First-principles data

Crystal & Symmetry & System & Theory & Remark & Result \\
\hline
YAl$_3$N$_4$ (yttrium aluminum nitride) & Cm, #8 & W replacing Al, ordered-alloy cell, site 2a, N coordination number 4, mean interatomic distance to these N atoms 1.96 Å & DFT-r2SCAN & this charge state isn't settled & minimum W–N interatomic distance in charge state +1 1.96 Å; W off-site displacement, q = +1 0.15 Å \\
InAl$_7$N$_8$ (indium aluminum nitride) & Cm, #8 & W replacing In, ordered phase of the alloy & DD-RSH-CAM & - & minimum W–N interatomic distance in charge state +3 1.85 Å; W off-site displacement, q = +3 0.04 Å; minimum W–N interatomic distance in charge state +2 1.90 Å; W off-site displacement, q = +2 0.07 Å; minimum W–N interatomic distance in charge state +1 1.96 Å; W off-site displacement, q = +1 0.12 Å \\